First-principles data

1. monoclinic Y3GeOS [P2_1/m]: r2SCAN principal component of the electric field gradient at the germanium site 5.99 ×10²¹ V/m², Ge-site field-gradient asymmetry parameter 0.20, Ge quadrupolar coupling constant C_Q (absolute value) 28.4 MHz, highest-frequency Ge NQR line 4.71 MHz, principal component of the electric field gradient at the oxygen site 0.44 ×10²¹ V/m², O-site field-gradient asymmetry parameter 0.11